Calculated properties

- BeS in Cc: r2SCAN density 2.23 g/cc, signed distance to the hull of all other phases (positive above) 74 meV atom⁻¹, cohesive energy of the solid 4.52 eV atom⁻¹ [lab value: BeS (F-43m): cohesive energy = 200 kcal/mol (four-coordinate structure); BeS (ZnS type, F-43m): density = 2.36 g/cm³]
- barium aluminum niobate (Ba2AlNbO6) in R-3m, #166: r2SCAN density 6.06 g/cc, signed distance to the hull of all other phases (positive above) 37 meV atom⁻¹, cohesive energy of the solid 6.31 eV atom⁻¹
- Pt12TaMg3 in P4/mmm, #123: r2SCAN density 17.64 g/cc, signed distance to the hull of all other phases (positive above) 4 meV atom⁻¹, cohesive energy of the solid 5.77 eV atom⁻¹, N(EF) 0.72 per eV per atom
- VNi12CuZn2 in P4/mmm: r2SCAN density 9.06 g/cc, signed distance to the hull of all other phases (positive above) 22 meV atom⁻¹, cohesive energy of the solid 4.32 eV atom⁻¹, N(EF) 0.62 per eV per atom